crystal, symmetry, system, theory, remark, result
interstitial oxygen impurity at the [1-10]-axis (112) symmetric tilt boundary in θ-CuAl2, -, 1.21 solute atoms per nm², RPBE, not checked against measurements; may include another fault beside the boundary; a lower structure may exist, lowest segregation energy relative to the same kind of site in bulk CuAl2 (negative if bound) -0.23 eV
gas-phase dissociative electron attachment e⁻ + RuCpMe → RuCp + CH3⁻, -, -, r2SCAN-D4//ωB97X-D3(BJ), not checked against measurements, reaction threshold energy from thermochemistry at 0 K 3.03 eV
hydroxylated monoclinic ZrO2(001) with 7.5 bridging OH/nm², -, "reaction O-H* + AlMe2Cl → O-AlMeCl* + CH4 (first ligand exchange), 1.07 nm² cell", ωB97M-V//r2SCAN+rVV10, not checked against measurements, "reactant adsorption energy (negative if bound) -2.27 eV; reaction energy with both reactants and products at infinite separation -2.26 eV; reaction energy from separated reactants to separated products, best site found -3.88 eV; E(adsorbed products) − E(separated reactants), before desorption -2.44 eV; desorption energy of the gas-phase product 0.18 eV"
clean RuAl(110), -, "C atom (in C2H6Al; bonded to 3 H and Al) of reacted AlHMe2 (split into C2H6Al (on Ru) and H (on Ru)), coverage 1.00 per nm²", PBEsol ΔSCF on r2SCAN+rVV10 geometries, "its lab check passed, but had no case like this; other products may be lower", "C 1s binding energy (referenced to the Fermi level, calibrated to one measured line) 283.55 eV"
InGaZnO4, P2/m, "nitrogen dopant on an oxygen site neighboring a missing zinc atom, with its cations ordered, in its lowest form at each charge", r²SCAN, not checked against measurements, "defect relaxation volume in charge state -2 at E_F = E_VBM 0.3 Å^3; V_rel (q = -2, E_F = CBM) -6.1 Å^3"
the reaction SiH2I2* → SiH2I* + I* on Si-terminated MnP-type RhSi(011) (axes b < a < c), -, -, harmonic transition-state theory on rev-vdW-DF2, this method missed its lab check on barriers; it probably has a faster way to split, log10 of the forward rate constant in s⁻¹ at 200 °C 7.8; log10 of the forward rate constant in s⁻¹ at 300 °C 8.7; log10 of the forward rate constant in s⁻¹ at 400 °C 9.3; log10 of the backward rate constant in site⁻¹ s⁻¹ at 300 °C and unit coverages -5.3; base-10 logarithm of the reactive sticking coefficient at 300 °C -1.7
missing C atom near the interface of SiO2 on the polar faces of 4H-SiC, -, "0.6 Å into the 4H-SiC from interface 2, the C face, (000-1), of 4H-SiC against SiO2, at a site bonded to 4 Si", r²SCAN, one site in one model; one charge is only metastable; the same calculation in HSE06 missed its lab check, Fermi level above the 4H-SiC VBM at which charge states -1 and -2 have equal formation energy 2.77 eV
gas-phase dissociation AlH(tBu) → Al(tBu) + H, -, -, B2GP-PLYP-D3(BJ)//ωB97X-D3(BJ), not checked against measurements, "bond strength (BDE, 0 K) 1.96 eV"
excess K atom dissolved in P-doped SiO2 glass with P:Si of 1:8, -, "charge +1, mean over cells", HSE06 on r2SCAN geometries, not checked against measurements; the glass is a bond-switching model, barrier for 10 Å migration out of its deepest site 1.10 eV
non-crystalline In–Ga–Zn oxide with [In]:[Ga]:[Zn] = 1:1:4, -, "Ga atom (bonded to 4 O; 3.12 Å from the defect) at interstitial H (charge +1; as a hydroxyl; nearest metals Ga at 2.4 Å, Zn at 2.6 Å, In at 2.6 Å, Ga at 3.1 Å and Ga at 3.5 Å)", LAK on r2SCAN geometries, such values missed their lab check; a learned potential made the glass, C_Q(⁷¹Ga) 13.8 MHz
"HfO2 in the tetragonal P42/nmc structure with Ca replacing 3.12% of the cations, charge-balanced by vacancies on 1.56% of the O sites", -, "clamped to the polar phase's (111) plane at -1% biaxial strain, in its own lowest orientation, one quasi-random Hf31CaO63 cell", LDA, "not checked against measurements; the tetragonal cell is distorted, and is tetragonal only on average", shortest lattice parameter of the pseudocubic cell 5.018 angstrom; middle pseudocubic lattice parameter 5.020 angstrom; longest pseudocubic lattice parameter 5.104 angstrom
quartz (SiO2), P3_221, "osmium dopant on a silicon site, net spin 3 μB at charge -1 and 2 μB at charge -2, in a metastable form at charge -1", HSE06, such values missed their lab check, "photoluminescence linewidth at 0 K for recombination of a conduction-band electron with the defect in charge state -1 0.52 eV; PL FWHM (0 K, hole capture, initial charge -2) 0.54 eV"
hydroxylated m-HfO2(-111) with terminal and bridging OH coverages of 2.3 and 2.3 nm⁻², -, "surface O atom (bonded to 3 Hf, and to Si of the adsorbate; 1.3 Å below the adsorbate-free surface's top heavy atom) beside reacted SiCl2 (split into ClSi (on Hf and O) and Cl (on Hf)), coverage 0.76 per nm²", r2SCAN+rVV10, other products may be lower, smallest bond length d(O–Hf) 2.29 angstrom; largest bond length d(O–Hf) 2.30 angstrom; oxygen–silicon bond distance to the adsorbate 1.72 angstrom
tetragonal BaTiO3, P4mm, "zinc dopant on a titanium site, with the pure elements as reservoirs", r2SCAN with HSE06 band edges, the perfect host is probably unstable at 0 K; not checked against measurements, energy of defect formation with the Fermi level at the gap centre 6.67 eV; preferred defect charge q with the electron chemical potential at mid-gap -2 e
Si, -, "beryllium substitutional, charge -2, no free-carrier scattering", PBEsol (partly with r2SCAN force constants) + T-matrix and Boltzmann transport, the same calculation in r2SCAN missed its lab check on dopants that give free carriers, lattice thermal conductivity at 300 K for a defect concentration of 1 × 10¹⁷ cm⁻³ 131 W/m-K; lattice thermal conductivity at 300 K for a defect concentration of 1 × 10¹⁸ cm⁻³ 131 W/m-K; 300 K lattice thermal conductivity at a defect density of 1E19 cm-3 128 W/m-K; κ_latt(300 K) at a defect concentration of 1×10²⁰ cm⁻³ 108 W/m-K; lattice part of the thermal conductivity at 300 K with 1 × 10²¹ defects per cm³ 58.1 W/m-K
gas-phase reaction Al(CH3CH(CH3)O)Cl2 → Al(CH3CH(CH3)O)Cl + Cl, -, -, r2SCAN+rVV10//PBE0-D3(BJ), not checked against measurements, "heat of reaction, ΔH, at 298 K 481.9 kJ mol⁻¹"